ordered MgS0.5Te0.5 in No. 156, +1.2% biaxial strain in the (11-20) plane; PET-OMAD-S (machine-learned potential); min. optical phonon freq. at Γ (imag. as negative) 54.16 1/cm
ordered W0.5Mo0.5O2 in No. 8; PET-OMat-S+D3(BJ) (machine-learned potential); min. optical phonon freq. at Γ (imag. as negative) 172.2 1/cm
Si2CGe in P3m1; LDA; min. optical phonon freq. at Γ (imag. as negative) 115.2 1/cm
Ti2RuFeO6 in R3; PET-OMat-S (machine-learned potential) (remark: doubtful: it relaxed to a cell whose proportions differ from the given one's by over 8%); min. optical phonon freq. at Γ (imag. as negative) 87.41 1/cm
half-Heusler ScPdSb; PBEsol; min. optical phonon freq. at Γ (imag. as negative) 175.1 1/cm
ordered PbS0.5Se0.5 in No. 59; PBE; min. optical phonon freq. at Γ (imag. as negative) -31.63 1/cm
hexagonal diamond Si in No. 194; LDA; min. optical phonon freq. at Γ (imag. as negative) 99.33 1/cm
hcp Ag in No. 194; EAM (force field); min. optical phonon freq. at Γ (imag. as negative) 64.04 1/cm
Al3PAs2 in No. 119, +2.25% uniaxial strain along [100]; LDA; min. optical phonon freq. at Γ (imag. as negative) 90.81 1/cm; average high-frequency dielectric constant 9.173; directionally averaged long-wavelength refractive index 3.029
YTaO4 in No. 115; LDA; min. optical phonon freq. at Γ (imag. as negative) -151.7 1/cm; average high-frequency dielectric constant 5.960; directionally averaged long-wavelength refractive index 2.441; birefringence Δn (n_e − n_o) -0.253
PtPdSi in No. 156; MACE-MPA-0 (machine-learned potential); min. optical phonon freq. at Γ (imag. as negative) 92.09 1/cm
CoNi2Al in No. 160; PET-OMat-S (machine-learned potential); min. optical phonon freq. at Γ (imag. as negative) 103.7 1/cm